First-principles data

| compound | space group | case | functional | remark | result |
|---|---|---|---|---|---|
| rhombohedral Ge9C | R3m | with the lattice vectors of Si9C | PBEsol | - | density of states within about 0.2 eV of the Fermi level 0.089 states/eV per atom |
| TiW | P4/nmm | - | HSE12s | - | density of states within about 0.2 eV of the Fermi level 1.001 states/eV per atom; mean Fermi velocity 3.646 10⁵ m/s |
| orthorhombic TaTi3N2 | Imm2 | - | HSE06 | doubtful: the average over energy may be far from the value at the Fermi level itself, and can even change the other way | density of states within about 0.2 eV of the Fermi level 0.385 states/eV per atom |
| cubic W4HfSc | F-43m | - | SCAN | - | density of states within about 0.2 eV of the Fermi level 0.639 states/eV per atom |
| hexagonal AuTa4C2P | P-6m2 | - | PBEsol | - | density of states within about 0.2 eV of the Fermi level 0.380 states/eV per atom; shear modulus (Hill average) 125.8 GPa; Young's modulus (Hill average) 322.7 GPa; elastic constant C11 397.8 GPa; elastic constant C12 142.1 GPa; elastic constant C13 182.8 GPa |
| tetragonal AgAu2 | I4/mmm | with the lattice vectors of Au2In | r²SCAN | - | density of states within about 0.2 eV of the Fermi level 0.258 states/eV per atom; mean Fermi velocity 12.49 10⁵ m/s; Drude plasma energy (mean over directions) 7.698 eV; Drude plasma energy (in the basal plane) 7.524 eV; Drude plasma energy (along c) 8.033 eV; resistivity times mean free path, ρλ (mean over directions) 10.90 10⁻¹⁶ Ω m² |
| CaZn2Si | R-3m | - | optB88-vdW | - | density of states within about 0.2 eV of the Fermi level 0.446 states/eV per atom; mean Fermi velocity 6.407 10⁵ m/s |
| L11 PtAg | R-3m | - | LDA (VWN) | - | density of states within about 0.2 eV of the Fermi level 0.408 states/eV per atom; mean Fermi velocity 8.363 10⁵ m/s |
| orthorhombic Hf2ZrC2 | Immm | - | HSE06 | - | density of states within about 0.2 eV of the Fermi level 0.375 states/eV per atom |
| V2Al | Cmcm | +3% biaxial strain in the (010) plane, other dimensions held | HSE06 | - | density of states within about 0.2 eV of the Fermi level 0.568 states/eV per atom; energy relative to the unstrained cell 27.57 meV/atom; mean in-plane stress, positive in tension 10.13 GPa |
| CaMgAgEu | F-43m | - | PBEsol | not the ground state | density of states within about 0.2 eV of the Fermi level 1.359 states/eV per atom; mean Fermi velocity 2.765 10⁵ m/s; spin polarisation near the Fermi level 38.62 %; shear modulus (Hill average) 14.95 GPa; Young's modulus (Hill average) 38.88 GPa; elastic constant C11 42.80 GPa |
| ZrTiV2Si2 | P4mm | on the lattice of ZrTiTa2Si2 | PBEsol | - | density of states within about 0.2 eV of the Fermi level 0.608 states/eV per atom |
| MgLaAlPb2 | P3m1 | - | WC | - | density of states within about 0.2 eV of the Fermi level 0.184 states/eV per atom; shear modulus (Hill average) 23.37 GPa; Young's modulus (Hill average) 60.79 GPa; elastic constant C11 88.84 GPa; elastic constant C12 31.00 GPa; elastic constant C13 35.06 GPa |
| tetragonal Zn2Mg2La | I4/mmm | - | PBEsol | - | density of states within about 0.2 eV of the Fermi level 0.869 states/eV per atom; Drude plasma energy (mean over directions) 4.583 eV; Drude plasma energy (in the basal plane) 4.900 eV; Drude plasma energy (along c) 3.872 eV; resistivity times mean free path, ρλ (mean over directions) 11.47 10⁻¹⁶ Ω m²; resistivity times mean free path, ρλ (in the basal plane) 10.14 10⁻¹⁶ Ω m² |
| SrCuGe | P-6m2 | - | WC | - | density of states within about 0.2 eV of the Fermi level 0.601 states/eV per atom; mean Fermi velocity 4.869 10⁵ m/s |
| cubic SnCu6Sb | Fm-3m | with the lattice vectors of Rh6SnSb | LDA | - | density of states within about 0.2 eV of the Fermi level 0.302 states/eV per atom |
| tetragonal Al2Ir2La | I4/mmm | - | HSE06 | - | density of states within about 0.2 eV of the Fermi level 0.434 states/eV per atom |
| Nb3C2 | C2/m | - | r²SCAN | - | density of states within about 0.2 eV of the Fermi level 0.491 states/eV per atom |
| tetragonal SnCu3 | I4/mmm | - | PBEsol | - | density of states within about 0.2 eV of the Fermi level 0.237 states/eV per atom |
| tetragonal Tl2VF4 | I4/mmm | +0.8% equibiaxial strain in (001) | r²SCAN | - | density of states within about 0.2 eV of the Fermi level 0.170 states/eV per atom; spin polarisation near the Fermi level 87.34 %; largest spin moment on one atom 2.376 μB; energy relative to the unstrained cell 0.605 meV/atom; mean in-plane stress, positive in tension 0.810 GPa |
| cubic AlIrNb6 | Pm-3 | with the lattice vectors of W6IrAl | r²SCAN | - | density of states within about 0.2 eV of the Fermi level 0.788 states/eV per atom |
| MoAs | Cmcm | - | HSE06 | - | density of states within about 0.2 eV of the Fermi level 0.756 states/eV per atom; mean Fermi velocity 4.602 10⁵ m/s |
| cubic AlMn2Mo | Fm-3m | - | AM05 | - | density of states within about 0.2 eV of the Fermi level 0.817 states/eV per atom; mean Fermi velocity 2.449 10⁵ m/s; spin polarisation near the Fermi level -65.26 %; largest spin moment on one atom 0.628 μB |
| tetragonal TaGe | I41/amd | - | MS2 | - | density of states within about 0.2 eV of the Fermi level 0.781 states/eV per atom; mean Fermi velocity 4.444 10⁵ m/s |